Calculated properties

DFT-PBEsol run on GeSi2 (Cm), -0.75% biaxial strain in the (001) plane finished: volume = 21 Å³/atom